When CoNiO2 (space group P2/m) (-2% biaxial strain in the (010) plane) is calculated with CHGNet 0.3.0 (machine-learned potential) (remark: doubtful), the energy relative to the unstrained cell is 3.842 meV/atom and the mean in-plane stress, positive in tension is -3.280 GPa.

When Sc2InAlO6 (space group R3) (ε_biax = -2% in the (0001) plane) is calculated with MACE-MPA-0 (machine-learned potential), the energy relative to the unstrained cell is 10.78 meV/atom and the mean in-plane stress, positive in tension is -7.728 GPa.

We ran rigid-ion Morse (force field) on ilmenite-type MnGeO3 (space group R-3) (-1.2% uniaxial strain along [0001]) and found that its energy relative to the unstrained cell is 1.112 meV/atom and its uniaxial stress, positive in tension is -2.833 GPa.

When sodalite-type magnesia (ε_biax = -1% in the (001) plane) is calculated with PET-OMAD-S (machine-learned potential), the energy relative to the unstrained cell is 1.890 meV/atom and the mean in-plane stress, positive in tension is -2.095 GPa.